* Cu in Fm-3m, kink in the B step (close-packed, with a triangular microfacet) on the (111) surface, unreconstructed, from the vicinal (13 15 7) surface with kinks 8.8 Å apart and terraces 7.3 Å wide, for the Cu atom with 10 neighbours within 3.03 Å: PBEsol outward displacement from the bulk site (normal to the vicinal surface) 0.04 Å, mean change in its bond lengths from the bulk -0.3 %, centre of its occupied d states (relative to the Fermi level) -2.69 eV
* cubic rhodium in Fm-3m, cubic, densely packed step exposing a triangular microfacet (step B) on the (111) facet, unreconstructed monatomic step, vicinal (553) surface, terrace width 10.0 Å, Rh atom with coordination number 11 (cutoff 3.20 Å): PBEsol outward displacement from the bulk site (normal to the vicinal surface) 0.04 Å, mean change in its bond lengths from the bulk -0.2 %, centre of its occupied d states (relative to the Fermi level) -2.92 eV
* molybdenum disilicide, ledge along [1-10] on the (110)-oriented surface, C11b structure, unreconstructed, one layer high, from the vicinal (1 1 -1) surface with terraces 7.8 Å wide, lowest-energy edge termination in PBEsol at midway chemical potentials, whose least coordinated atom is Si with 5 neighbours, with 1 more Si atom per period than the crystal and its terraces would have, for the Si atom with 9 neighbours within 3.13 Å: PBEsol outward displacement from the bulk site (normal to the vicinal surface) 0.20 Å, mean change in its bond lengths from the bulk 1.3 %
* Mo in Im-3m, kink in the step along [001] on the (110) surface, unreconstructed, from the vicinal (14 7 -1) surface with kinks 10.9 Å apart and terraces 6.6 Å wide, for the Mo atom with 9 neighbours within 3.25 Å: PBEsol outward displacement from the bulk site (normal to the vicinal surface) -0.15 Å, mean change in its bond lengths from the bulk -2.6 %, centre of its occupied d states (relative to the Fermi level) -2.28 eV
* cobalt disilicide, loosely packed step along the [11-2] direction on the (111) facet, fluorite structure, unreconstructed, terrace ending in a whole Si-Co-Si layer, one layer high, from the vicinal (375) surface with terraces 9.4 Å wide, second lowest-energy edge termination in PBEsol at midway chemical potentials, whose least coordinated atom is Si with 5 neighbours, stoichiometric, mean over the Co atoms with 7 neighbours within 2.76 Å: PBEsol outward displacement from the bulk site (normal to the vicinal surface) 0.04 Å, mean change in its bond lengths from the bulk -0.3 %, centre of its occupied d states (relative to the Fermi level) -2.19 eV
* NiAl in Pm-3m, step along [1-10] on the (110) surface, unreconstructed, one layer high, from the vicinal (2 2 -1) surface with terraces 5.7 Å wide, lowest-energy edge termination in PBEsol at midway chemical potentials, whose least coordinated atom is Al with 7 neighbours, with 0.5 more Al atoms per period than the crystal and its terraces would have, for the Ni atom with 9 neighbours within 2.98 Å: PBEsol outward displacement from the bulk site (normal to the vicinal surface) -0.16 Å, mean change in its bond lengths from the bulk -1.9 %, centre of its occupied d states (relative to the Fermi level) -2.01 eV
* cubic titanium nitride in Fm-3m, cubic, step B, running along a close-packed row and exposing a triangular microfacet, on the nitrogen-terminated (111) surface, vicinal (332), terrace width = 13.8 Å, step height = 1 layer, unreconstructed, minimum-energy edge termination (PBEsol, midpoint μ), CN_min = 3 (N), N deficit vs bulk + terraces = 0.67 atoms/period, avg. over N sites with CN = 3, r_cut = 2.53 Å: PBEsol outward displacement from the bulk site (normal to the vicinal surface) -0.17 Å, mean change in its bond lengths from the bulk -9.4 %
* SiC in F-43m, (111) surface, 20.1 Å slab, relaxed in the 1×1 cell, cut between atomic planes 1.89 Å apart, with Si outermost on one side and C on the other, on the side cut with C outermost, for the C atom 2.36 Å below the outermost atom: r2SCAN (remark: may depend on the slab's thickness) outward displacement from the bulk site -0.01 Å, lateral displacement from the bulk site 0.00 Å, Bader charge -2.67 e, shortest C-Si distance 1.879 Å, atomic magnetic moment 0.10 μB
* cubic ruthenium aluminide in Pm-3m, cubic, ledge along [1-10] on the (110)-oriented surface, for the 9-coordinate Ru atom (3.09 Å bond cutoff), (2 2 -1) vicinal model, 6.0 Å terrace width, non-reconstructed one-layer step, energetically preferred edge termination in PBEsol halfway between the chemical potential limits, 7-coordinate Al as its lowest-coordinated atom, aluminum surplus of 0.5 atoms per edge repeat referenced to crystal and terraces: PBEsol outward displacement from the bulk site (normal to the vicinal surface) -0.05 Å, mean change in its bond lengths from the bulk -0.9 %, centre of its occupied d states (relative to the Fermi level) -1.84 eV
* tungsten disilicide, ledge along [1-10] on the (110)-oriented surface, C11b structure, unreconstructed, one layer high, from the vicinal (3 3 -2) surface with terraces 11.7 Å wide, lowest-energy edge termination in PBEsol at midway chemical potentials, whose least coordinated atom is Si with 5 neighbours, with 1 more Si atom per period than the crystal and its terraces would have, for the Si atom with 7 neighbours within 3.13 Å: PBEsol outward displacement from the bulk site (normal to the vicinal surface) -0.05 Å, mean change in its bond lengths from the bulk -1.5 %
* hexagonal ruthenium in P6_3/mmc, hexagonal, ledge along [-12-10] on the (10-10)-oriented surface, one-layer step derived from non-reconstructed vicinal (20-21), 8.5 Å terraces capped by a narrowly spaced plane pair, second most energetically favorable edge termination at the PBEsol level, its lowest-coordination site being Ru with 6 nearest neighbors, results for the Ru atom having 8 neighbors inside a 3.15 Å radius: PBEsol outward displacement from the bulk site (normal to the vicinal surface) -0.11 Å, mean change in its bond lengths from the bulk -1.3 %, centre of its occupied d states (relative to the Fermi level) -2.63 eV
* Al3Sc in Pm-3m, (110) surface, L12 structure, 17.3 Å slab, relaxed in the 1×1 cell, cut between atomic planes 1.44 Å apart, with Al and Sc outermost on one side and Al on the other, on the side cut with Al and Sc outermost, for the outermost Sc atom: r2SCAN outward displacement from the bulk site 0.03 Å, lateral displacement from the bulk site 0.00 Å, Bader charge 1.27 e, shortest Sc-Al distance 2.867 Å
* cubic lead telluride in Fm-3m, cubic, (110) facet, 16.2 Å slab, relaxed in the 1×1 cell, cut between atomic planes 2.31 Å apart, with Pb and Te outermost on both sides, on one of the slab's two faces, for the Pb atom 2.07 Å below the outermost atom: r2SCAN outward displacement from the bulk site 0.30 Å, lateral displacement from the bulk site 0.07 Å, Bader charge 0.74 e, shortest Pb-Te distance 3.103 Å
* nickel disilicide, densely packed step exposing a triangular microfacet (step B) on the (111) facet, fluorite structure, unreconstructed, terrace ending in a whole Si-Ni-Si layer, one layer high, from the vicinal (110) surface with terraces 4.4 Å wide, third lowest-energy edge termination in PBEsol at midway chemical potentials, whose least coordinated atom is Si with 3 neighbours, with 1 more Si atom per period than the crystal and its terraces would have, for the Si atom with 9 neighbours within 2.80 Å: PBEsol outward displacement from the bulk site (normal to the vicinal surface) 0.10 Å, mean change in its bond lengths from the bulk -0.9 %